Calculations on a sheet of MoSe2 (-1% biaxial strain in its plane) with Stillinger-Weber (force field) yield an energy relative to the unstrained cell of 2.735 meV/atom and a mean in-plane stress, positive in tension of -1.414 N/m.